Calculated properties

[r²SCAN] low-density amorphous InGaZnO₄ (4.75 g/cm³), O atom (bonded to 1 Ga and 2 Zn; 2.92 Å from the defect) at interstitial H (charge +1; as a hydroxyl; nearest metals Ga at 2.2 Å, Zn at 2.3 Å, Zn at 2.4 Å, In at 3.1 Å and Ga at 3.1 Å) (remark: such values missed their lab check; a learned potential made the glass; includes a lasting rearrangement of the glass): quadrupole coupling C_Q of ¹⁷O = 5.04 MHz, field-gradient asymmetry η = 0.09
[HSE06 on r2SCAN geometries] a-In–Ga–Zn–O with cation ratio In:Ga:Zn = 1:3:2, O atom (bonded to 2 In and 1 Ga; 3.48 Å from the defect) at interstitial H (charge +1; as a hydroxyl; nearest metals Ga at 2.5 Å, Ga at 2.6 Å, In at 2.9 Å, In at 3.3 Å and Zn at 3.5 Å) (remark: such values missed their lab check; a learned potential made the glass): quadrupole coupling C_Q of ¹⁷O = 3.96 MHz